Simulation summary

r2SCAN+U run on MgFeOF3 (Cc) finished: calculated band gap = 2.9 eV
DFT-PBEsol run on OsO2 (P42/mnm) finished: volumetric mass density = 11.69 g/cm³, D(EF) = 0.46 per eV per atom; vs lab value: density = 11.37 g/cm³ (294.55 K, brown form)
DFT (r2SCAN) run on Co6Fe3Si3O16 (C2) finished: formation enthalpy = -1.8 eV/atom
r2SCAN+rVV10 run on LuAcS3 (Cmcm) finished: V/N = 24 Å³ per atom